- InNiO3 in R3c, (11-20) surface, 10.4 Å film: EV93 maximum site-projected spin moment 0.934 μ_B
- Al1 B1 In1 Sb3 in Imm2, neutral indium-site vacancy (V_In), simulation box of 30 atoms: OFR2 DOS near E_F (about ±0.4 eV) 0.202 states/eV per atom
- As2 Sc3 in Pnma, (010) surface plane, 5.8 Å thick layer: DFT-r2SCAN mean NN distance 2.711 Å, geometric slab thickness excluding atomic radii 4.029 Å, shortest nearest-neighbor distance 2.687 Å
- TiCu2 in P63/mmc: DFT-PBEsol mean atomic volume 13.1 Å3/atom
- Ba1 Ga4 Mg6 in P-6m2, neutral magnesium-site vacancy (V_Mg) (12-fold site), simulation box of 33 atoms: MS1 DOS near E_F (about ±0.4 eV) 0.329 states/eV per atom
- Ag2 F8 Rh1 Sr1 in P2/m, neutral silver-site vacancy (V_Ag), simulation box of 36 atoms: DFT-r2SCAN (remark: doubtful) DOS near E_F (about ±0.4 eV) 0.389 states/eV per atom, spin polarization near the Fermi level -54.04 %, total spin magnetic moment of the cell 2 μ_B
- RuCo4Si5 in P4/mmm, Cu substituting for Co (next to 5 Co, 1 Ru and 8 Si), 1 in 16: DFT-r2SCAN (remark: doubtful) energy of substitution 0.10 eV
- KIO2F2 in Pca21, (100) surface, 4.1 Å film: DFT-r2SCAN ionization potential (IP) 7.36 eV
- WMoSe2Te2 in Cm, sheet, 2 layers: r2SCAN+D3(BJ) (remark: doubtful) electron affinity 3.90 eV
- Ag3PS4 in Pmn21, Cr substituting for P, 1 in 4: DFT-r2SCAN length of lattice vector a 7.650 Å, b lattice parameter 6.864 Å, lattice parameter c 6.583 Å, doped-site bond distance d_avg, averaged over the 4 nearest neighbours 2.147 Å, volume change per atom 0.639 %
- Zn6Se5Te in P3m1, Cl substituting for Se (site 1 of 5), 20% Cl: BEEF-vdW (remark: doubtful) total spin magnetic moment of the cell 0.265 μ_B, maximum site-projected spin moment 0.079 μ_B
- Al2 N3 Ti5 in R-3m, neutral antisite aluminum on the titanium sublattice (Al_Ti) (site 2 of 3), simulation box of 40 atoms: DFT-HSE06 DOS near E_F (about ±0.4 eV) 0.348 states/eV per atom
- Al1 In1 Te3 in R3m: HSE12 DOS near E_F (about ±0.2 eV) 0.122 states/eV per atom
- Ag4 Al1 in I4/m, (110) surface plane, 9.0 Å thick layer: DFT-PBEsol surface energy 1.29 J m⁻²
- D019 MoCo3 in P6_3/mmc, gallium-on-cobalt substitution (Ga_Co), on 1 of 18 sublattice sites: DFT-PBEsol DOS near E_F (about ±0.4 eV) 0.947 states/eV per atom, spin polarization near the Fermi level 0.04 %, total spin magnetic moment of the cell 0.278 μ_B, maximum site-projected spin moment 0.053 μ_B
- As1 Ga1 Ra1 in P3m1, (11-20) surface plane, 13.1 Å thick layer: DFT-PBEsol calculated energy gap 0.00 eV